Computed values

TASK run on Ga_Si substitutional defect near the SiO2/GaN interface, polar-face model, 2.0 Å from the N-face GaN (000-1) interface (interface 2) into the amorphous SiO2, bonded to 1 N + 3 O (remark: one site in one model; shallow levels aren't counted) finished: stable charge state at the VBM of GaN = 0.00 e, stable charge state for the Fermi level at the GaN conduction band minimum = -1 e